Computed values

| crystal | space group | system | functional | remark | result |
|---|---|---|---|---|---|
| MgZnSnGeN4 | Pc | - | HSE06 | - | calculated band gap 2.65 eV |
| LuV17B36 | P6/mmm | (0001) surface | r2SCAN | - | surface energy 2.82 J/m² |
| Bi₇Gd₁₇O₃₆ | P3m1, No. 156 | - | HSE06 | - | calculated band gap 3.52 eV |
| CuZn6AlTe2S6 | Cm | - | r2SCAN | - | calculated band gap 1.48 eV |
| CsNO₂ (caesium nitrite) | P3₁21, No. 152 | - | DD-RSH-CAM with spin-orbit coupling | - | calculated band gap 7.70 eV |
| Hf₅Si₄(100) surface | P4₁2₁2, No. 92 | - | r2SCAN | - | work function 4.13 eV |
| Al₂₄Pt₉Y₄ | C2/m, No. 12 | - | r2SCAN | - | formation energy -1.00 eV per atom |
| AlRh₄HfCa₂ | I4/mmm, No. 139 | - | r2SCAN | - | bulk modulus 117 GPa |
| Rh₂AcGe | Cmcm, No. 63 | slab: large | r2SCAN | −0.88 eV on another face | adsorption energy of H2O by r2SCAN -0.63 eV |
| AlPt₄Mn₃ | P4/mmm, No. 123 | - | r2SCAN | - | shear modulus 85 GPa; Young's modulus 221 GPa |
| HfCa₂SiO₆ | P2₁/c, No. 14 | - | HSE06 | - | calculated least direct gap 6.72 eV; calculated band gap with spin-orbit coupling 6.59 eV |
| Ti3Nb2O10 | P42/mnm | - | r2SCAN+U | - | magnetic moment 0.00 μB per atom |
| HfLa₂O₅ | Pnma, No. 62 | - | r2SCAN | - | shear modulus 63 GPa; Young's modulus 166 GPa |
| BeCuP | F4̄3m, No. 216 | - | HSEsol | - | volume 12.5 Å³ per atom |
| BiSc₃B₄O₁₂(101̄1) surface | R32, No. 155 | - | r2SCAN | - | surface energy 0.85 J/m² |
| RbCaAl3Si5O16 | P-1 | - | HSE06 | - | calculated band gap 6.30 eV |
| SrO2 | C2/c | - | HSEsol | - | calculated band gap 5.35 eV |
| CrCa₇Sr₈O₁₆ | P1̄, No. 2 | - | r2SCAN0 | the magnetic order is undecided | largest atomic moment 3.29 μB; magnetisation 0.10 T; lead of parallel spins over the best other order 0.0 meV per magnetic atom |
| CsCu2TaTe2S2 | Ama2 | - | r2SCAN+rVV10 | - | formation energy -0.79 eV per atom |
| SnRh₂As | Pmn2₁, No. 31 | - | r2SCAN+rVV10 | - | density 9.91 g/cm³; energy above competing phases 49 meV/atom; cohesive energy 5.09 eV/atom; states at Fermi level 0.20 per eV per atom |
| Th2CoSi3 | Fmmm | - | r2SCAN | - | density 8.48 g/cm³; energy above competing phases -41 meV/atom; cohesive energy 5.89 eV/atom; states at Fermi level 0.34 per eV per atom |
| Tl2Ru2O7 | Fd-3m | - | r2SCAN | - | calculated least direct gap 0.14 eV |
| In₁₅AuO₂₄ | C2, No. 5 | - | HSE06 | - | calculated band gap 2.21 eV |
| AcNaSe₂ | R3̄m, No. 166 | - | PBEsol, at the ground state's structure | - | estimated depth of Ce³⁺'s 5d level below the conduction band 0.29 eV |
| Ag₃Li₉As₄ | I4̄2m, No. 121 | - | r2SCAN+rVV10 | - | density 4.75 g/cm³; energy above competing phases 38 meV/atom; cohesive energy 2.85 eV/atom |
| Zr6Ni7Sn6 | P3m1 | (01-13) surface, no spin | r2SCAN | - | surface energy 1.92 J/m² |
| Re₃ZrN₆ | P6₃/mcm, No. 193 | - | r2SCAN | - | bulk modulus 242 GPa |
| caesium nitrate-I | Pa3̄, No. 205 | - | PBEsol | - | calculated least direct gap 3.36 eV |
| Ga2(SeO4)3 | R-3 | - | HSE06 | - | magnetic moment 0.00 μB per atom |
| Ni₂₅Si₉(101̄0) surface | P3̄, No. 147 | NSP calculation | r2SCAN | - | surface energy 2.16 J/m² |
| SnSe₅ | C2/m, No. 12 | - | G0W0 with spin-orbit coupling | - | calculated band gap 0.80 eV |
| Mo2AlC | P-6m2 | - | r2SCAN | - | magnetic moment 0.00 μB per atom |